We ran LDA on a Ni atom occupying a Co lattice site in CoIn5 (space group I4/mcm) (sublattice concentration 1/4) (remark: doubtful: it includes the strain energy of another functional's geometry) and found that its substitution energy E_sub is -0.46 eV.
We ran PBEsol on a Se atom occupying a B lattice site in Ta3B2 (space group P4/mbm) (sublattice concentration 1/12) and found that its substitution energy E_sub is 2.15 eV.
When a W atom occupying a Ge lattice site in Hf5Ge3 (space group P63/mcm) (sublattice concentration 1/12) is calculated with r2SCAN (remark: doubtful), the substitution energy E_sub is 2.83 eV.
We ran r2SCAN on a Cu atom occupying a Mg lattice site in Mg2Ga5 (space group I4/mmm) (sublattice concentration 1/12) and found that its substitution energy E_sub is 0.95 eV.
When a Te atom occupying a Se lattice site (site 1 of 5) in Ta2W3S5Se5 (space group Cm) (sublattice concentration 1/15) is calculated with rVV10, the substitution energy E_sub is 0.83 eV.
We ran SCAN+rVV10 on a Cl atom occupying a F lattice site (1-fold site) in CsSbF4 (space group C2) (sublattice concentration 1/16) (remark: doubtful: it includes the strain energy of another functional's geometry) and found that its substitution energy E_sub is 2.07 eV.
When a Li atom occupying a Ni lattice site in Ni3Si (space group Pm-3m) (sublattice concentration 1/24) is calculated with r²SCAN-L (remark: doubtful: it includes the strain energy of another functional's geometry), the substitution energy E_sub is 0.19 eV.
We ran SevenNet-0 (machine-learned potential) on an Ir atom occupying a Cr lattice site in hexagonal CrSi2 (sublattice concentration 1/9) and found that its substitution energy E_sub is 0.72 eV.
When an In atom occupying an Al lattice site in AlN (space group P42/mnm) (sublattice concentration 1/32) is calculated with r2SCAN, the substitution energy E_sub is 3.68 eV.
We ran MACE-MPA-0 (machine-learned potential) on a S atom occupying a Se lattice site (next to 2 Ti and 1 Zr) in a sheet of HfZrTi2Se8 (sublattice concentration 1/32) and found that its substitution energy E_sub is -0.28 eV.
We ran r2SCAN on Si substituting for Al in FeCu2Al4 (space group I4/mmm) (1 in 20) and found that its substitution energy E_sub is 0.14 eV.
We ran r²SCAN+D3(BJ)-ATM on a Se atom occupying a Zn lattice site in stannite Cu2ZnSiTe4 (space group I-42m) (sublattice concentration 1/4) (remark: doubtful: it includes the strain energy of another functional's geometry) and found that its substitution energy E_sub is 2.19 eV.
We ran r2SCAN on Cd substituting for Au in Ti2VAu (space group P4/mmm) (1 in 8) and found that its substitution energy E_sub is 1.16 eV.
We ran r²SCAN+SOC on a Lu atom occupying a Ti lattice site in L12 TiPt3 (sublattice concentration 1/8) and found that its substitution energy E_sub is -1.09 eV.
We ran PBEsol on an In atom occupying a Mo lattice site in MoN (space group P3m1) (sublattice concentration 1/18) and found that its substitution energy E_sub is 2.74 eV.
We ran r2SCAN on I substituting for Cl in K3YCl6 (space group R-3) (1 in 18) and found that its substitution energy E_sub is 1.05 eV.